DFT results

When cuprostibite (Cu$_2$Sb) is calculated with DFT-PBEsol, the net magnetization is 0.0 Bohr magnetons per atom.